DFT results

According to DFT-PBEsol, orthorhombic LaAgOS (lanthanum silver oxysulfide) [No. 67] (remark: without LO-TO splitting) has a highest Γ-point phonon frequency of 460 cm⁻¹.